DFT-r2SCAN run on HfPtCuIn in F4̄3m, #216 finished: density of electronic states g(E) within roughly 0.4 eV on either side of the Fermi level = 0.334 states/eV per atom